Simulation summary

- tetragonal Al₄P₂AsSb (space group P4̄2m, #111): r2SCAN electron effective mass 0.24 m_e
- tetragonal MgBeGe₂Sb₄ (space group I4̄, #82): r2SCAN electron effective mass 0.18 m_e
- Cd6TeSe5 (space group P31m): r2SCAN electron effective mass 0.10 m_e
- monoclinic MgGeO₃ (space group P2₁/m, #11): LMBJ electron effective mass 0.52 m_e
- monoclinic CsRbPb₂STe₂ (space group Cm, #8): LDA electron effective mass 0.63 m_e
- tetragonal MgBeGe₂As₄ (space group I4̄, #82): r²SCAN+rVV10+SOC electron effective mass 0.21 m_e
- tetragonal ScAgS₂ (space group P4̄2₁m, #113): r2SCAN (remark: doubtful) electron effective mass 1.97 m_e
- tetragonal Cu₂ZnI₄ (space group P4̄2m, #111): r2SCAN (remark: doubtful) electron effective mass 0.26 m_e
- BaAu2O2 (space group I41/amd): r²SCAN+D3(BJ)-ATM electron effective mass 0.34 m_e
- Cu2InGaS4 (space group I-42m): r²SCAN+SOC electron effective mass 0.13 m_e
- orthorhombic SrGaAlTeSe₃ (space group Aem2, #39): r2SCAN electron effective mass 0.33 m_e
- Rb2YGaBr6 (space group R-3): PBEsol (remark: doubtful) electron effective mass 0.79 m_e
- Ba2PSbO6 (space group Fm-3m): LDA electron effective mass 0.39 m_e
- tetragonal SrCu₂S₂ (space group I4/mmm, #139): optPBE-vdW electron effective mass 0.19 m_e
- tetragonal AuZn₂AlTe₄ (space group I4̄2m, #121): optPBE-vdW electron effective mass 0.05 m_e
- Ga2S2BrI (space group Pmm2): HSE06+D3(BJ) (remark: doubtful) electron effective mass 0.42 m_e
- tetragonal Ag₂SbAlTe₄ (space group I4̄, #82): BEEF-vdW (remark: doubtful) electron effective mass 0.64 m_e
- orthorhombic Pb₃ZnSTeSe₂ (space group Amm2, #38): MS1 electron effective mass 0.31 m_e
- rhombohedral ZnIn₂SnO₆ (space group R3, #146): r²SCAN+rVV10 electron effective mass 0.20 m_e
- cubic Cs₂KRhH₆ (space group Fm3̄m, #225): PBEsol electron effective mass 0.81 m_e
- orthorhombic Cu₂GeS₃ (space group Cmc2₁, #36): LDA electron effective mass 0.11 m_e
- HfSn2S5Se (space group P3m1): LDA electron effective mass 0.50 m_e
- tetragonal BeCd₂HgTe₄ (space group I4̄2m, #121): TASK electron effective mass 0.15 m_e
- monoclinic FrTl₂NbSeS₃ (space group Cm, #8): r2SCAN electron effective mass 0.74 m_e